{"compound": "nickel niobium phosphide NiNbP2", "space_group": "P6_3/mmc, #194", "method": "r²SCAN+rVV10", "DOS within ~0.2 eV of EF [states/eV per atom]": 0.402}